First-principles data

With r²SCAN+rVV10, we obtain for the etch step (*O)3TiF + HCl(g) → (*O)2TiClF···*OH (HCl adding across the Ti-O back bond; Ti in place of the reacting Si atom) on low-cristobalite SiO₂(101) carrying 4.9 single silanol (≡Si–OH) sites per nm² (1.63 nm² cell) a barrier ZPE correction (referenced to the adsorbed initial state) of -0.06 eV, a ZPE(TS) − ZPE(separated reactants) of -0.01 eV, a ZPE(adsorbed reactant state) − ZPE(separated reactants) of 0.06 eV and a ΔZPE of reaction, from isolated reactants to product of 0.14 eV.